Simulation summary

Calculations on a Si dangling bond (backed by three Si, a centre of the Pb family) with added CH3 near the interface of interface model 3 of SiO2 on Si(001) (0.9 angstroms inside the silicon from interface 1) with r²SCAN (remark: one site in one model; the site was built around H, so may be tight; a lower structure may be missing; its depth differs with its charge; not checked against measurements) yield a passivation reaction energy (negative if exothermic) exchanging atoms with graphite and H2 molecules (Fermi level at mid-gap of Si) of -1.84 eV and a ΔE_pass (from CH4, 1/2 H2 released, EF at Si midgap, negative if exothermic) of -0.60 eV.